Task: estimate the r2SCAN with the gap of HSE06, with independent particles result for La7Nb3W4O30 (space group R3, No. 146).
Answer: highest principal long-wave refractive index 2.24 and energy of the single oscillator that stands for its dispersion 8.4 eV

Q: What does r2SCAN with the gap of HSE06, with independent particles give for kesterite Cu2ZnSiTe4?
A: The highest principal long-wave refractive index is 3.13 and the energy of the single oscillator that stands for its dispersion is 3.6 eV.

Q: What does r2SCAN with the gap of HSE06, with independent particles give for Rb2Sc2In2O7 (space group P-31m)?
A: The highest principal long-wave refractive index is 1.91 and the energy of the single oscillator that stands for its dispersion is 8.7 eV.

Task: estimate the r2SCAN with the gap of HSE06, with independent particles result for Sr3CaO4 (space group Pm-3m, No. 221).
Answer: highest principal long-wave refractive index 1.82 and energy of the single oscillator that stands for its dispersion 9.9 eV

Q: What does r2SCAN with the gap of HSE06, with independent particles give for Y6WO12 (space group R-3)?
A: The highest principal long-wave refractive index is 2.02 and the energy of the single oscillator that stands for its dispersion is 9.2 eV.

Task: estimate the r2SCAN+rVV10 with the gap of HSE06, with independent particles result for wurtz-stannite Ag2CdGeS4.
Answer: highest principal long-wave refractive index 2.49 and energy of the single oscillator that stands for its dispersion 5.4 eV

Q: What does r2SCAN with the gap of HSE06, with independent particles give for CaMg2As2 (space group P-3m1)?
A: The highest principal long-wave refractive index is 2.84 and the energy of the single oscillator that stands for its dispersion is 4.4 eV.

Q: What does r2SCAN with the gap of HSE06, with independent particles give for K2Ti(AsO4)2 (space group P-3)?
A: The highest principal long-wave refractive index is 1.72 and the energy of the single oscillator that stands for its dispersion is 9.0 eV.